Simulation summary

| Formula | Symmetry | Case | Theory | Remark | Result |
|---|---|---|---|---|---|
| amorphous gallium zinc oxide with an atomic Ga:Zn ratio of 5:1 | - | Ga atom (bonded to 4 O; 3.23 Å from the defect) at an O vacancy (charge 0; the missing O was bonded to 2 Ga and 2 Zn; nearest metals Zn at 1.6 Å, Ga at 1.6 Å, Zn at 2.2 Å, Ga at 2.3 Å and Ga at 3.2 Å) | r2SCAN | such values missed their lab check; a learned potential made the glass | ⁷¹Ga quadrupolar coupling constant C_Q 11.1 MHz; asymmetry parameter of the nuclear quadrupole interaction 0.33 |
| N diffusion into the Ir(111) surface | - | 10.3 N/nm² (6/cell), weakest-bound adatom, surface → subsurface (≤ 2.15 Å deep), most stable site of each, rest on the surface | BEEF-vdW on rescaled rev-vdW-DF2 geometries | not checked against measurements; metastable, as a structure with two adatoms bonded lies lower | overall energy barrier without zero-point correction 2.55 eV |
| gaseous CF2=CFCH=CH2 | - | name: 1,1,2-trifluoro-1,3-butadiene | B2GP-PLYP-D3(BJ)//ωB97X-D3(BJ) | not checked against measurements | anion VDE 1.04 eV |
| amorphous InGaZnO4 with a low mass density of 5.53 g cm⁻³ | - | Zn atom (bonded to 4 O at 1.87 to 2.31 Å), pristine structure from quench run 2 | HSE06 on r²SCAN geometries | such values missed their lab check; a learned potential made the glass | C_Q(⁶⁷Zn) 42.5 MHz |
| Sr4Ti3O10 (Ruddlesden-Popper) | - | (001) film at -3% biaxial strain, space group Cmce | r²SCAN+rVV10 | not checked against measurements; the Ruddlesden-Popper cell can't hold tilts that may lower it | O contribution to the valence band maximum 0.96; fractional contribution of titanium to the conduction band edge 0.95 |
| Ru(0001), with a quarter layer of O in hcp hollows (2×2) | - | C atom (in C2H5; bonded to 2 H and C, and to Ru of the surface) of reacted GaEt3 (split into C4H10Ga (on Ru) and C2H5 (on Ru)), coverage 0.99 per nm² | r²SCAN+rVV10 | other products may be lower | interatomic distance between bonded C and H atoms 1.10 angstrom; C–C bond length 1.52 angstrom; bond length between adsorbate C and surface Ru 2.16 angstrom; height h above the top non-H atom of the adsorbate-free slab 1.0 angstrom |
| a-SiO2 surface at a coverage of 4.1 OH/nm² | - | band of the O-H stretch of weakly hydrogen-bonded OH bonded to Si (the lower in wavenumber of 2 such; one mode per cell) at the reacting site before the step O-H* + O-MoCl4* → (O)2MoCl3* + HCl (earlier: MoCl5 binds at O-H and loses Cl as HCl), cell area 1.5 nm² | rev-vdW-DF2 | not checked against measurements; one small patch, and a learned potential made the glass | out-of-plane IR intensity per cell 130 km/mol |
| hydroxylated monoclinic HfO2(-111), with 2.3 terminal OH and 2.3 bridging OH per nm² | - | O atom (bonded to P, and to Hf of the surface) of intact adsorbed BuPO3H2, coverage 0.76 per nm² | r²SCAN ΔSCF on r²SCAN+rVV10 geometries | not checked against measurements; at best metastable, as a reacted form is lower | core-level O 1s binding-energy shift (relative to O bonded to P in gaseous BuPO3H2) -0.29 eV; initial-state part of the O 1s shift (relative to O bonded to P in gaseous BuPO3H2) 1.16 eV; final-state (screening) part of the O 1s shift (relative to O bonded to P in gaseous BuPO3H2) -1.45 eV |
| the aqueous cleavage of the Si-Si bond of Si(SiH3)F2-SiH3 (a cluster model of silicon) by HF | - | 1 further explicit water, etchant at 1 mol/L, direct path with no adduct | DLPNO-CCSD(T)/CBS//B3LYP-D4 plus ωB97M-V/SMD solvation | this method missed its lab check | Gibbs free energy barrier at 25 °C (largest rise from the reactants or any preceding minimum) 129.5 kJ mol⁻¹; log10 of the pseudo-first-order Eyring rate constant per bond in s⁻¹ at 25 °C and 1 mol/L etchant -9.9 |
| Si | Fd-3m, no. 227 | interstitial copper atom at a 90° Shockley partial dislocation, Burgers vector 1/6⟨112⟩, line along ⟨110⟩, glide plane (111), core structure: glide set, with the double-period reconstruction, one defect per 15.4 Å of line | HSE06 on r²SCAN geometries | the same calculation in r2SCAN missed its lab check | defect–dislocation binding energy for q = +1, positive for attraction 0.38 eV |
| beta-Si3N4 | P63/m | interstitial Si, net spin 1 μB at charge -3 and 0 μB at charge -4, in a metastable form at charge -3 | r2SCAN | an unsure charge correction; such values missed their lab check | emission FWHM at 0 K for hole capture in charge state -4 0.58 eV |
| random fcc Al0.833Mg0.167 solid solution | - | - | r2SCAN | - | a 4.072 angstrom; average Al-Al bond length, d_avg 2.867 angstrom; mean d(Al-Mg) 2.907 angstrom; average Mg-Mg bond length, d_avg 2.934 angstrom |
| supported Ru_5 cluster on bare RuAl(110) | - | unreacted adsorbed state | RPBE | the same calculation in r2SCAN+rVV10 missed its lab check | energy of the heaped or upright form less the flat-lying form 0.81 eV |
| supported Ni_6 cluster on bare MgO(100) | - | most stable configuration found, no reaction with the surface | PBEsol | the same calculation in r2SCAN+rVV10 missed its lab check | binding energy per atom relative to isolated adatoms (positive = bound) 1.51 eV; energy to remove one atom from the cluster as an isolated adatom 1.76 eV; excess energy per atom relative to the bulk metal 1.85 eV; cluster binding energy per atom with respect to atoms in vacuum (> 0 if bound) 3.61 eV; splitting energy into 4-atom + 2-atom adsorbed clusters 3.12 eV; splitting energy into 3-atom + 3-atom adsorbed clusters 2.91 eV |
| tetragonal Hf0.5Zr0.5O2:Si (P42/nmc, Si at 6.25% of cations) | - | in-plane cell vectors of the polar phase's (111) plane scaled by +2% biaxial strain, own orientation of lowest energy, one special quasi-random Hf15Zr15Si2O64 cell | HSE06 on r²SCAN+rVV10 geometries | not checked against measurements; the tetragonal cell is distorted, and is tetragonal only on average | calculated bandgap energy (counting any defect levels) 5.79 eV |
| reaction [Cu(H2O)4]⁺ + C3H2O4²⁻ ⇌ [Cu(C3H2O4)(H2O)2]⁻ + 2 H2O in aqueous solution | - | ligand, in any protonation state: malonate | ωB97M-V/SMD//B3LYP-D4 with 12 explicit outer waters | this method missed its lab check; the method's mean absolute error on like measurements is 1.8 log units | log K for binding at 25 °C 3.4; ΔG° of reaction at 25 °C -19.5 kJ mol⁻¹ |